Simulation summary

Ba11Cd6Sb12 in C2/m, temperature: 300
functional: r²SCAN+rVV10
lattice thermal conductivity in its best direction at 300 K by the Boltzmann equation in r2SCAN: 0.90 W/(m K)
mean lattice thermal conductivity with one isotope of each element at 300 K by the Boltzmann equation in r2SCAN: 0.61 W/(m K)
share of the heat-carrying phonons' scattering that is by four-phonon collisions at 300 K by the Boltzmann equation in r2SCAN: 14.9 %
free path beyond which half of the heat is carried at 300 K by the Boltzmann equation in r2SCAN: 12.7 nm
lattice thermal conductivity along a at 300 K by the Boltzmann equation in r2SCAN: 0.48 W/(m K)
lattice thermal conductivity along b at 300 K by the Boltzmann equation in r2SCAN: 0.90 W/(m K)

Cs3InSb2 in C2/m, #12, temperature: 300
functional: r²SCAN+rVV10
lattice thermal conductivity in its best direction at 300 K by the Boltzmann equation in r2SCAN: 0.44 W/(m K)
mean lattice thermal conductivity with one isotope of each element at 300 K by the Boltzmann equation in r2SCAN: 0.30 W/(m K)
share of the heat-carrying phonons' scattering that is by four-phonon collisions at 300 K by the Boltzmann equation in r2SCAN: 14.0 %
free path beyond which half of the heat is carried at 300 K by the Boltzmann equation in r2SCAN: 8.5 nm
lattice thermal conductivity along a at 300 K by the Boltzmann equation in r2SCAN: 0.23 W/(m K)
lattice thermal conductivity along b at 300 K by the Boltzmann equation in r2SCAN: 0.44 W/(m K)

Be4B6O13 in I-43m, #217, temperature: 300
functional: r2SCAN
lattice thermal conductivity in its best direction at 300 K by the Boltzmann equation in r2SCAN: 12.27 W/(m K)
share of the heat-carrying phonons' scattering that is by four-phonon collisions at 300 K by the Boltzmann equation in r2SCAN: 11.5 %
free path beyond which half of the heat is carried at 300 K by the Boltzmann equation in r2SCAN: 16.4 nm
lattice thermal conductivity along a at 300 K by the Boltzmann equation in r2SCAN: 12.27 W/(m K)
lattice thermal conductivity along b at 300 K by the Boltzmann equation in r2SCAN: 12.27 W/(m K)
lattice thermal conductivity along c at 300 K by the Boltzmann equation in r2SCAN: 12.27 W/(m K)

Al4GeO8 in C2/m, #12
functional: r2SCAN
lattice thermal conductivity in its best direction at 300 K by the Boltzmann equation in r2SCAN: 41.28 W/(m K)